Simulation summary

Task: estimate the r2SCAN+rVV10 result for a shorted capacitor of tetragonal (P4mm) BaTiO3 (001) on SrO-ended SrRuO3(001) and under Al(001) (17 cation planes thick, ending in TiO2, cubic perovskite SrRuO3 and fcc Al strained to fit the film, abrupt single-domain model, polarized away from the top interface, at the interface that the polarization points toward) (remark: not checked against measurements; an electrode reconstructed).
Answer: density of atomic contacts across the interface between film-side Ti and electrode-side Sr 25.4 per nm², shortest distance from a film titanium atom to an electrode strontium atom 3.41 angstrom, avg. contact length, film Ti to electrode Sr 3.41 angstrom, density of atomic contacts across the interface between film-side Ba and electrode-side Sr 6.4 per nm², shortest distance from a film barium atom to an electrode strontium atom 4.01 angstrom and avg. contact length, film Ba to electrode Sr 4.01 angstrom